Calculated properties

HSE06 on r²SCAN+rVV10 geometries predicts that magnesium and tungsten co-doped GaN, rocksalt phase, at 25% and 8.33% of the cation sites, respectively (0 GPa, Ga32Mg12W4N48 quasirandom supercell, single configuration) (remark: the same calculation in r2SCAN+rVV10 missed its lab check) has an energy above the wurtzite phase of 448.8 meV per formula unit. DFT-LDA predicts that Mg+Sn co-substituted AlN in the zinc blende structure (cation site fractions: Mg 25%, Sn 25%) (0 GPa, Al24Mg12Sn12N48 quasirandom supercell, single configuration) (remark: not checked against measurements) has an energy above the wurtzite phase of 25.3 meV per formula unit.